Computed values

## In2TeSe (P-6m2), (11-24) surface
the study of adsorption in HSE06 (starting from r2SCAN+rVV10's structures) results
adsorption energy of CO by HSE06: -0.29 eV

## cubic BAs (F-43m), (210) surface
r2SCAN+rVV10 results
remark: may be polar
surface energy: 2.05 J/m²